Calculated properties

MnB2GeO6 (R-3), opposite spins on successive (10-10) layers by r²SCAN → theoretical density 4.444 g/cm³, mean nearest-neighbour (NN) spacing 1.511 Å
CdCu2GeTe4 (Ama2) by MACE-MPA-0 (machine-learned potential) → transverse wave speed c_T in a polycrystalline solid 1.408 km s⁻¹, Debye temperature from elastic constants 151.8 K
Sn2Tl4FeSc2 (I4/mmm) by LDA → calculated energy band gap 0.00 eV
CsTaBr6 (cesium hexabromotantalate(V)) (R-3) by PBEsol → m_e* 0.90 m_e
PdPtSi2 (Pmc21) by TM → atomic volume 14.6 Å³ per atom
Pd3V (P6_3/mmc) by r²SCAN (remark: without LO-TO splitting) → top zone-centre optical mode 240 cm⁻¹
Co5V4Nb (P4/mmm) by PBEsol → near-Fermi-level density of states (DOS, window half-width ≈ 0.2 eV) 1.154 states/eV per atom
CuCoAl2 (P4/mmm) by WC → frequency of the lowest Γ-point optical mode (negative values denote imaginary frequencies) 105.6 cm⁻¹